Simulation summary

single Co adatom on uncoated GaN(10-10) by r2SCAN+rVV10 (remark: functionals disagree on its spin) -> nearest N neighbor distance in the transition-state geometry of the most favorable hop 2.26 Å, adatom height at the transition state of the easiest hop, relative to the clean surface's outermost atom 1.14 Å, Bader charge at the saddle point for the most favorable hop 0.41 e, Hirshfeld spin moment (absolute value) of the diffusing adatom at the top of the lowest hopping barrier 2.36 Bohr magnetons
gas-phase reaction AsH2(OEt) → AsH3 + MeCHO by r2SCAN-D4//PBE0-D3(BJ) (remark: not checked against measurements) -> ΔH(298 K) of reaction 40.1 kJ/mol
a free-standing (001) film of 2 cation layers cut from antipolar orthorhombic (Pbca) Hf0.5Zr0.5O2, indexed on a 10.0 × 5.2 × 5.1 Å cell, Hf and Zr in alternate planes, bare by r2SCAN+rVV10 (remark: not checked against measurements; the film left that phase as it relaxed, and what it became depends on the search) -> ⟨d_bond⟩ in cation layer 1 from the higher-E_vac face 2.036 Å, ⟨d_bond⟩ in cation layer 2 from the higher-E_vac face 2.054 Å
AuPb3 (I-42m, tetragonal), DFT-r2SCAN optimised crystal structure by r2SCAN+SOC + Boltzmann transport with a constant mean free path (remark: the same calculation in r2SCAN missed its lab check) -> apparent Hall density at T = 295 K based on the magnitude of the average R_H 2.44 ×10²² cm⁻³, Hall mobility μ_H at 295 K per nanometer of mean free path 0.938 cm²/Vs
Cl⁻ + ZnH dissociation channel of isolated ZnHCl⁻ by ωB97M-V//ωB97X-D3(BJ) (remark: not checked against measurements) -> dissociation energy (T = 0 K) 1.31 eV
clean RuAl(110), surface Ru atom (bonded to 6 Al and 4 Ru, and to 2 C and Ru of the adsorbate; 0.3 Å above the adsorbate-free surface's top heavy atom) beside reacted RuCp2 (split into C10H9Ru (on Al and Ru) and H (on Ru)), coverage = 1.00/nm2 by r2SCAN ΔSCF on r2SCAN+rVV10 geometries (remark: its lab check passed, but had no case like this; its calibration, in a metal, may not carry over; other products may be lower) -> Ru 3d5/2 core-level binding energy (CLBE, Fermi-level reference, aligned to one measured peak) 279.13 eV
hydrogen-terminated silicon (110) with one Si-H bond per top-layer atom, etch step (*Si)(*SiH)2SiF + F2(g) → (*SiH)2SiF2 + *SiF (F2 breaking the Si-Si back bond), simulation box with 1.25 nm² in-plane area by RPBE//r2SCAN+rVV10 (remark: not checked against measurements) -> E_rxn (product minus isolated reactants) -6.75 eV
aqueous [Fe(C3H4N2)2(H2O)4]³⁺, octahedral, sextet, ligand bound by 2 ring N, protonated at ring N ×2; ligand, in any protonation state: pyrazole by B3LYP-D4/C-PCM with no outer waters -> maximum harmonic vibrational wavenumber 3801 cm-1
Au grain-boundary diffusion in fcc Cu along the Σ5 (210)[001] symmetric tilt boundary by r²SCAN (remark: this method missed its lab check) -> excess energy of Au on a substitutional site over the most favorable Au configuration there 0.00 eV, energy of the Au_Cu–V_Cu pair relative to the most stable Au state there 0.29 eV, energy of the Au interstitial/interstitialcy relative to the lowest-energy Au configuration there 0.31 eV
wz-Ga0.75Sc0.25N with a cation-site Y concentration of 2.08%, unstressed, one Ga35Sc12YN48 SQS, +P to −P along the lowest unconstrained path located, 48 f.u. switched by LDA (remark: not checked against measurements) -> ferroelectric switching barrier 92.2 meV per formula unit
Si–C bond cleavage in the low-k organosilicate cluster model Si(OH)3–CH3 by two HF molecules in aqueous solution, with 3 extra water molecules treated explicitly, 1 mol L⁻¹ preassembled etchant, via an associative pathway by ωB97M-V/C-PCM//B3LYP-D4 (remark: this method missed its lab check) -> G(reactant complex) − G(separated reactants) at 25 °C 20.8 kJ/mol, activation free energy from the separated reactants to the first transition state (Si–F bond formation) at 25 °C 71.7 kJ/mol, ΔG(separated reactants → intermediate adduct) at 25 °C 65.6 kJ/mol, Gibbs free energy of TS2 (Si–C bond cleavage with 2 H transfers) relative to the separated reactants at 25 °C 173.6 kJ/mol, Gibbs energy ΔG of the post-reactive complex relative to the reactants at infinite separation (25 °C) -88.2 kJ/mol
amorphous oxide of Ga and Zn in the atomic ratio 2:1, O atom (bonded to 3 Ga; 3.14 Å from the defect) at interstitial H (charge -1; as H on metal; nearest metals Ga at 1.6 Å, Zn at 1.8 Å, Ga at 2.9 Å, Ga at 3.2 Å and Zn at 3.2 Å) by r²SCAN (remark: not checked against measurements; a learned potential made the glass; usually not the lowest form at this charge; includes a lasting rearrangement of the glass; without the cell's charged background, about 0.2 eV higher per unit of positive charge; with the core hole its sign may differ) -> O 1s BE shift (initial state only) vs. mean O BE of the defect-free film 0.85 eV, initial-state O 1s core-level binding energy shift relative to the same atom in the defect-free structure -0.05 eV
one Cu atom on free-standing monolayer 1H-MoSe2 with a vacancy of one Mo and three of its Se neighbours (cut from the upper face) by RPBE on r2SCAN+rVV10 geometries (remark: the same calculation in r2SCAN+rVV10 missed its lab check) -> binding energy at the global-minimum site with respect to the free atom, positive if bound 3.01 eV, E_TS (through-sheet penetration, free atom = 0) -2.96 eV, ΔE_min (ref. adatom on pristine sheet) -2.34 eV, energy relative to an adatom on the pristine sheet at the transition state for passing through -2.29 eV
amorphous oxide of In and Zn in the atomic ratio 1:5, O atom (bonded to 1 In and 3 Zn; 3.60 Å from the defect) at an O vacancy (charge +2; the missing O was bonded to 2 In and 2 Zn; nearest metals In at 1.8 Å, Zn at 2.2 Å, Zn at 2.5 Å, In at 2.9 Å and Zn at 3.2 Å) by HSE06 on r2SCAN geometries (remark: such values missed their lab check; a learned potential made the glass) -> nuclear quadrupole coupling constant C_Q of ¹⁷O 2.12 MHz
the gas-phase dissociative ionization e⁻ + MoI → Mo⁺ + I + 2 e⁻ by CCSD(T)//ωB97X-D3(BJ) (remark: not checked against measurements; includes a large, rough spin-orbit shift) -> thermodynamic threshold (T = 0 K) 9.61 eV
a-SiO2 (1 OH per 6 Si, Si36O75H6 supercell), reaction Si-O + H2O → Si-OH + H-O of one molecule with one Si-O bond, single 1.64 Å bond picked for low TS energy, attacked Si 4-fold coordinated by O, leaving O 2-fold coordinated by Si, bond angle at that O 120° by transition-state theory on r2SCAN+rVV10 (remark: not checked against measurements; the glass is a bond-switching model; may be several orders of magnitude too high; no tunnelling or back reaction) -> log10(k/s⁻¹) at 25 °C, with the molecule already next to the bond -1.7, log10 of the reaction rate per bond in s⁻¹ at 25 °C, in equilibrium with the gas at 1 bar -1.7
acac_ad + CH3OH_ad → Hacac_ad + CH3O_ad on the (0001) surface of Co, Hacac: acetylacetone (enol), acac: acetylacetonate by r2SCAN+rVV10//rev-vdW-DF2 (remark: the same calculation in rev-vdW-DF2 missed its lab check) -> E_a relative to separately adsorbed reactants 0.48 eV
polar Pca2₁ phase of HfO2 with 6.25 cat.% Y and compensating vacancies on 1.56% of O sites, fully relaxed, single Hf30Y2O63 SQS by r2SCAN+rVV10 -> volume per cation 33.48 Å³, average polar distortion amplitude per anion, measured from the fluorite positions 0.271 Å
gas-phase ion-pair formation e⁻ + MoCl4(NCMe) → MoCl3(NCMe)⁺ + Cl⁻ + e⁻, NCMe: acetonitrile by PBE0-D3(BJ)//ωB97X-D3(BJ) (remark: not checked against measurements) -> thermodynamic threshold (T = 0 K) 6.78 eV
amorphous In-Zn oxide (In:Zn = 5:1), In atom (neighbours O at 2.05, 2.07, 2.09 and 2.11 Å; H at 1.93 Å; nearest metal Zn at 3.11 Å; 1.93 Å from the defect) at interstitial H (charge -1; as H on metal; nearest metals In at 1.9 Å, In at 2.3 Å, Zn at 2.6 Å, Zn at 2.9 Å and In at 3.2 Å) by LAK on r2SCAN geometries (remark: such values missed their lab check, which had only other elements; a learned potential made the glass; usually not the lowest form at this charge) -> ¹¹⁵In nuclear quadrupole coupling constant (C_Q) 211 MHz, electric field gradient asymmetry parameter 0.36
S segregated at the Σ5 (310)[001] symmetric tilt grain boundary in fcc Rh, replacing rhodium 0.6 Å from the grain-boundary plane, one solute atom for every 0.91 nm² by r²SCAN (remark: this method missed its lab check) -> E_seg vs. substitutional solute in bulk Rh (E_seg < 0: segregation favored) -1.43 eV
amorphous InGaZnO4 with 6.9 OH per nm², reaction Ru(tmm)(CO)3 → Ru(tmm)(CO)2* + CO (Ru(tmm)(CO)3 = tricarbonyl(trimethylenemethane)ruthenium), 1.16 nm² cell by r2SCAN+rVV10 (remark: this method missed its lab check on barriers; one patch of a glass that a learned potential made; the slab has a lower form) -> transition-state energy relative to the adsorbed state 1.49 eV, energy of the transition state with respect to the separated reactants 0.67 eV
zinc-blende AlP (F-43m), Ti on Al's site, in the growth that favours it most, with chemical potentials relative to the elements of -1.31 eV for Ti and -0.16 eV for Al by r2SCAN with HSE06 band edges (remark: the defect may not keep this charge in a larger cell; not checked against measurements) -> defect formation energy at the valence band maximum (q = -2) 7.45 eV
acac adlayer on Co/Si-terminated CoSi2(110), 1.62 nm² cell, acac: acetylacetonate by rev-vdW-DF2 -> work function Φ at 0.6 nm⁻² 4.71 eV, mean Bader partial charge summed over each adsorbate, at 0.6 adsorbates per square nanometer -2.18 e, work function Φ at 1.2 nm⁻² 4.58 eV, mean Bader partial charge summed over each adsorbate, at 1.2 adsorbates per square nanometer -2.46 e, work function Φ at 1.9 nm⁻² 4.25 eV, mean Bader partial charge summed over each adsorbate, at 1.9 adsorbates per square nanometer -2.22 e